Computed values

## MgCdPd3Si (R3m), -0.8% uniaxial strain along [1-100]
HSE06 results
atomic volume: 16.2 Å³/atom

## YLiSSe (Cmm2)
PBEsol results
effective mass of electrons: 0.46 mₑ

## AlGa3S2Se4 (Cm)
PBEsol results
ΔEf: -0.64 eV per atom

## Sn2HfS3Se3 (P3m1)
rVV10 results
atomic volume: 25.1 Å³/atom

## Ti4N3 (titanium nitride) (Cmmm)
MACE-MPA-0 (machine-learned potential) results
B0: 203 GPa

## InAl5P4As2 (P3m1)
PET-MAD-S 1.6 (machine-learned potential) results
remark: without LO-TO splitting
ω_max(Γ): 465 1/cm

## V-Pt compound VPt (P4/mmm)
HSE06 results
lowest optical-branch frequency at the BZ center (negative for an imaginary mode): 175.5 1/cm

## Ir-Cu compound IrCu8 (I4/mmm)
OFR2 results
remark: doubtful: it includes the strain energy of another functional's geometry
ΔEf: 0.05 eV per atom

## Ta2AlB (tantalum aluminum boride) (P6_3/mmc)
HSE06 results
calculated VBM–CBM gap: 0.00 eV

## Ti-Ta-Cu compound TiTaCu (P4/nmm), at a pressure of 6 GPa
SevenNet-l3i5 (machine-learned potential) results
atomic volume: 15.4 Å³/atom

## HfW2Si6 (hafnium tungsten silicide) (C222)
vdW-DF-C09 results
ΔEf: -0.40 eV per atom

## LaNiSb2 (lanthanum nickel antimonide) (P4/nmm), under biaxial strain of -0.5% in the (110) plane
SevenNet-0 (machine-learned potential) results
atomic volume: 24.4 Å³/atom

## InGa3Te3Se (P3m1), -1.5% biaxial strain in the (0001) plane
rVV10 results
atomic volume: 30.9 Å³/atom

## Ta-Mo compound TaMo (Fd-3m)
PBEsol results
electron-phonon mass enhancement parameter λ: 0.453
electronic MFP λe (T = 300 K): 11.56 nm

## Hf2ZrSe4Te2 (P3m1), at 2 GPa
mBEEF results
density of states within about 0.2 eV of the Fermi energy: 0.174 states/eV per atom

## Ba2ScO3F (P4/nmm)
AM05 results
remark: doubtful: it includes the strain energy of another functional's geometry
ΔEf: -3.43 eV per atom

## Co2NiGe2 (cobalt nickel germanide) (R3m), at a pressure of 4 GPa
MACE-MPA-0 (machine-learned potential) results
lowest optical-branch frequency at the BZ center (negative for an imaginary mode): 130.6 1/cm

## Mg3SSe2 (Immm), under biaxial strain of +1% in the (001) plane
r2SCAN+rVV10 results
atomic volume: 19.6 Å³/atom

## Ta-Nb-Mo compound TaNbMo3 (I4mm)
LDA results
density of states within about 0.2 eV of the Fermi energy: 0.547 states/eV per atom

## Ru-Cu-Al compound RuCu2Al4 (I4/mmm)
PBEsol results
remark: without LO-TO splitting
ω_max(Γ): 378 1/cm

## baddeleyite-type NbNO
PBEsol results
remark: without LO-TO splitting
ω_max(Γ): 795 1/cm

## Hf2ZrS3Se3 (P3m1), at 1 GPa
r2SCAN+D3(BJ) results
calculated lowest direct bandgap: 1.212 eV

## SrMgSb (strontium magnesium antimonide) (I4/mmm), at a pressure of 2 GPa
r2SCAN results
remark: without LO-TO splitting
ω_max(Γ): 240 1/cm

## Mg-Pd-Ga compound MgPdGa (I4mm)
LDA results
ΔEf: -0.60 eV per atom